DFT results

crystal	symmetry	system	theory	remark	substitutional energy [eV]
BiCaS2Br	C2/m, monoclinic	O replacing S (O(S)) (4-fold site), 1/12 substitution	r²SCAN	-	-1.06
Hf4CaS8	R-3m, rhombohedral	Zr replacing Hf (Zr(Hf)) (site 1 of 2), 1/8 substitution	r2SCAN+rVV10	-	-0.18
TaMoN	P4/nmm	Cd substituting for Ta, 1 in 8	r2SCAN+SOC	-	3.53
TaBiBa2O6	R-3, rhombohedral	W replacing Ta (W(Ta)), 1/4 substitution	DFT-LDA	doubtful: it includes the strain energy of another functional's geometry	3.65
Ga3Pd2RhMg3	P-62m, hexagonal	Sn replacing Mg (Sn(Mg)), 1/9 substitution	DFT-LDA	doubtful: it includes the strain energy of another functional's geometry	0.45
Pt5Pu	F-43m, cubic	Pd replacing Pt (Pd(Pt)) (6-fold site), 1/20 substitution	BEEF-vdW	not the ground state; doubtful: it includes the strain energy of another functional's geometry	0.19
PdSrP	P2_13, cubic	Ag replacing Pd (Ag(Pd)), 1/8 substitution	r2SCAN+rVV10	-	1.26
Al3InAs3Sb	Pm, monoclinic	Sn replacing Al (Sn(Al)) (next to 4 As), 1/12 substitution	r²SCAN	-	1.85